DFT results

When HgGa4P4Se (space group R3m) is calculated with GGA-PBEsol, the B0 is 77 GPa. When the yttrium aluminum silicide Y2AlSi2 (space group C2/m) is calculated with WC, the electronic density of states near the Fermi level (within about 0.4 eV) is 0.480 states/eV per atom.